| Formula | System | Theory | Remark | Result |
|---|---|---|---|---|
| dissociation of adsorbed SiI₃CH₃ into SiI₂CH₃* and I* on Si-terminated C54 TiSi₂(111) | - | rev-vdW-DF2 | not checked against measurements | reaction energy E_rxn, non-interacting separate adsorbates -1.05 eV |
| amorphous Si3N4 with 4.3 NH2 and 4.3 NH per nm² | reaction N-H* + HfCl4 → N-HfCl3* + HCl, 1.16 nm² cell | optB88-vdW//r²SCAN+rVV10 | not checked against measurements; its edge-sharing tetrahedra may be unusually reactive; one patch of a glass that a learned potential made; the slab has a lower form | energy of the adsorbed products relative to the separated reactants -1.24 eV; ΔE_rxn (separated reactants → separated products) -0.76 eV; desorption energy E_des of the gas-phase product 0.48 eV |
| reaction Ni(Me-amd)* → Ni* + Me-amd* on Ni-terminated δ-Ni2Si(100) (axes b < a < c) | Me-amd: N,N'-dimethylacetamidinate | RPBE//rev-vdW-DF2 | this method puts whole depositions too far uphill | reaction energy E_rxn, non-interacting separate adsorbates 0.02 eV |
| SiF(ads) + H(ads) → HF(ads) + Si(ads) on Si-terminated NbSi₂(101̄2) | - | rev-vdW-DF2 | not checked against measurements | reaction energy E_rxn, non-interacting separate adsorbates 1.80 eV |
| SiHOC(CH₃)(CHC(CH₃)(O))* → SiOC(CH₃)(CHC(CH₃)(O))* + H* on the Si-terminated IrSi(011) surface (b < a < c) | - | RPBE//rev-vdW-DF2 | not checked against measurements | reaction energy E_rxn, non-interacting separate adsorbates 0.45 eV |
| fluorine-doped silicate glass (SiOF) with 7 at% F (Si₃₆F₈O₆₈ supercell) | reaction Si-F + HF → Si-F + HF of one molecule with one Si-F bond, one 1.59 Å bond chosen for a low-energy final state, first coordination shell 1 F + 3 O around the attacked Si and 1 Si around the leaving F | r²SCAN+rVV10 | this method missed its lab check on reaction energies; the glass is a bond-switching model; an exchange, so it measures only a rearrangement of the glass | E_products − E_reactants (free molecule and empty glass as reactants, byproduct removed to the gas phase) 0.00 eV |
| MoSi₂(101̄1) surface reaction CH₂N* → CH₂* + N* (hexagonal crystal structure, Si-terminated slab) | - | RPBE//rev-vdW-DF2 | not checked against measurements | reaction energy E_rxn, non-interacting separate adsorbates -0.40 eV |
| loss of one F atom from adsorbed PF₃ to the Ru(0001) surface, leaving PF₂* and F* | - | rev-vdW-DF2 | not checked against measurements | reaction energy E_rxn, non-interacting separate adsorbates -0.05 eV |
| amorphous SiO₂ with 4.1×10¹⁴ OH/cm² | reaction MoOF4 → MoOF3* + F* (opening one of the surface's Si-O bonds), supercell area of 1.45 nm² | rev-vdW-DF2//r²SCAN+rVV10 | not checked against measurements; one patch of a glass that a learned potential made; the slab has a lower form | energy of the adsorbed products relative to the separated reactants -1.17 eV |
| model native oxide of W: a-WO₃, 4.1 OH nm⁻² | reaction Ru(acac)2(CO)2 → Ru(acac)(CO)2* + acac* (Ru(acac)2(CO)2 = bis(acetylacetonato)dicarbonylruthenium), supercell area of 1.46 nm² | rev-vdW-DF2//r²SCAN+rVV10 | not checked against measurements; one patch of a glass that a learned potential made | energy of the adsorbed products relative to the separated reactants 0.10 eV |
| bare W(110) | reaction HfCp(NMe2)3 → C11H22HfN3* + H* (by C-H scission; HfCp(NMe2)3 = (cyclopentadienyl)tris(dimethylamido)hafnium) at a full inhibitor layer of ethanethiol (bound by EtSH → C2H5S* + ½ H2; 6.1 per nm²), less one molecule per cell,, 1.48 nm² cell | r²SCAN+rVV10 | not checked against measurements; a product has no bond to the surface, and might desorb | energy of the adsorbed products relative to the separated reactants -0.10 eV |
| amorphous HfO₂ with 6.7×10¹⁴ OH/cm² | reaction Hf(MeCp)2Me(OMe) → Hf(MeCp)2(OMe)* + Me* (Hf(MeCp)2Me(OMe) = methoxo(methyl)bis(methylcyclopentadienyl)hafnium), supercell area of 1.19 nm² | HSE06-D3(BJ)//r²SCAN+rVV10 | not checked against measurements; one patch of a glass that a learned potential made; other bonds change too | energy of the adsorbed products relative to the separated reactants -1.23 eV |